{"compound": "TaCoAl2", "space_group": "Fmmm", "method": "PET-OMat-S (machine-learned potential)", "B0 [GPa]": 139}
{"compound": "SrPbSn2O6", "space_group": "P4/mmm", "method": "PBEsol", "B0 [GPa]": 160}
{"compound": "Ta3Nb3Si2", "space_group": "R32", "method": "MACE-MPA-0 (machine-learned potential)", "B0 [GPa]": 225}
{"compound": "FeSiAs", "space_group": "F-43m", "method": "MACE-MPA-0 (machine-learned potential)", "B0 [GPa]": 110}
{"compound": "Si5CGe4", "space_group": "Imm2", "method": "PBEsol", "B0 [GPa]": 93}
{"compound": "Ca2PdO2Cl2", "space_group": "I4/mmm", "method": "SevenNet-0 (machine-learned potential)", "B0 [GPa]": 65}
{"compound": "Al3PAsSb", "space_group": "P3m1", "method": "PBEsol", "B0 [GPa]": 67}
{"compound": "W4GaTe8", "space_group": "F-43m", "method": "PET-MAD-S 1.6 (machine-learned potential)", "B0 [GPa]": 76}
{"compound": "CaZn2O3", "space_group": "P3m1", "method": "SevenNet-0 (machine-learned potential)", "B0 [GPa]": 98}
{"compound": "purple plague (AuAl2)", "space_group": "Fm-3m", "method": "PBEsol", "B0 [GPa]": 115}
{"compound": "InAgO", "space_group": "P4/mmm", "method": "SevenNet-l3i5 (machine-learned potential)", "B0 [GPa]": 49}
{"compound": "rock-salt InN", "method": "AM05", "B0 [GPa]": 178, "observed": "bulk modulus = 163 GPa (rock-salt, high-pressure phase, zero-pressure value, energy-dispersive XRD)"}